Simulation summary

AsSeF (P63mc) | HSE06 hybrid DFT | volume 21.0 Å³/atom
Ta4Pt5Pd (P4/mmm), in the unit cell of V4Pt5Pd | HSE06 hybrid DFT | density of states within about 0.2 eV of the Fermi level 0.383 states/eV per atom
Cd6TiO8 (Fm-3m), at 2 gigapascals | HSE06 hybrid DFT | computed smallest direct gap 1.682 eV | hole mass (harmonic mean over directions) 0.834 m_e
RuCoPbO6 (P-31c) | DFT (PBEsol) | net moment 0.11 μB/atom
Rb2SrZn2S4 (C2/m) | SevenNet-0 (machine-learned potential) | energy of formation -1.25 eV/atom
Mg4SnSiO8 (P3m1), -2% uniaxial strain along [1-100] | HSE03 | computed smallest direct gap 4.525 eV
BeCu2I4 (I-42m) | r2SCAN meta-GGA | bulk modulus 27 GPa
CdZn4Se3Te2 (Cm) | DFT (PBEsol) | computed smallest direct gap 0.702 eV
Cr3Co (Pm-3n), uniaxial strain ∥ [001]: -1.6% | DFT-LDA | density of states within about 0.2 eV of the Fermi level 1.652 states/eV per atom | spin polarisation near the Fermi level -2.92 % | largest spin moment on one atom 0.296 μB
Ga7P2As3Sb2 (Cm) | DFT (PBEsol) | volume 23.4 Å³/atom
HfZn3Ga3 (R-3m) | DFT (PBEsol) (remark: without LO-TO splitting) | top optical phonon 240 cm-1
RhCu7 (P-6m2) | SCAN | computed band gap 0.00 eV